Computed values

Calculations on rhombohedral CoSc₂O (R3̄m) with r²SCAN+rVV10 yield a density of states within about 0.2 eV of the Fermi level of 0.687 states/eV per atom and a mean Fermi velocity of 3.018 10⁵ m/s.

Calculations on orthorhombic FeCo₂B (Pnma) ((100) plane strained biaxially by +1%) with TASK yield a density of states within about 0.4 eV of the Fermi level of 0.623 states/eV per atom and a spin polarisation near the Fermi level of -60.29 %.

Calculations on rhombohedral Pt₂Cu₃Ga₂ (R3m) with PBEsol yield an energy of formation of -0.1 eV/atom.

With HSE06, we obtain for BaCdPt (P4/nmm) (remark: doubtful: it includes the strain energy of another functional's geometry) an energy of formation of -0.6 eV/atom.